## intermetallic V9Cu (space group Cmmm)
DFT (r2SCAN) results
mean density of states in a window of roughly ±0.2 eV centred on E_F: 1.313 states/eV per atom

## Sc4Ir3Ag (space group R-3m), (11-20) surface, 11.4 Å film
DFT (LDA) results
mean density of states in a window of roughly ±0.2 eV centred on E_F: 0.560 states/eV per atom